Computed values

At the r²SCAN level, spinel ZnGa<sub>2</sub>O<sub>4</sub> (Fd-3m, #227) shows an energy given off on taking up solid Ni of 0.00 eV per Ni atom and a mass that the first step takes up as Ni of 0.0 %.
According to r²SCAN, La2O (Fd-3m) (remark: the crystal is unstable) has an energy given off on taking up solid Ni of 1.64 eV per Ni atom.
According to r²SCAN, Ti4Ta2C5 (C2/m) has an energy given off on taking up solid Ni of 0.21 eV per Ni atom and a mass that the first step takes up as Ni of 28.7 %.